Simulation summary

When an O atom (bonded to 2 In, 1 Ga and 1 Zn at 1.86 to 2.35 Å) in a-InGaZnO (In:Ga:Zn = 5:1:6) (defect-free, quenched sample 5) is calculated with r²SCAN (remark: such values missed their lab check; a learned potential made the glass), the C_Q(¹⁷O) is 2.74 MHz and the EFG tensor asymmetry is 0.84.
We ran RPBE//r²SCAN+rVV10 on the etch step *OH + *OH → *O + H2O(g) (H2O forming from OH and a neighbouring OH; once the site has reacted with 2 HBr) on pristine α-Al2O3(1-102) (1.22 nm² cell) (remark: not checked against measurements; other bonds change too; the initial surface may have a lower form) and found that its reaction energy (to the separated products, at the best site found) is 2.10 eV.
When the reaction ZrBr4* + SiH3* → ZrBr3* + SiH3Br* on Si-terminated ZrSi2(021) (axes c < a < b) is calculated with r²SCAN+rVV10//rev-vdW-DF2 (remark: the same calculation in rev-vdW-DF2 missed its lab check; the saddle is only one stage's, and another may be higher; a lower path, on which other bonds change too, may exist; the barrier may be too low, as DFT didn't follow the whole path; DFT didn't follow the whole path), the ΔE‡ from the separately adsorbed reactants is 1.66 eV.
We ran r²SCAN on Ir diffusion along the (10-12)[1-210] symmetric tilt grain boundary in hcp Ru (remark: this method missed its lab check) and found that its relative energy of substitutional Ir, referenced to the most stable Ir state there is 0.00 eV and its relative energy of the substitutional Ir–vacancy pair on Ru sites, referenced to the most stable Ir state there is 1.48 eV.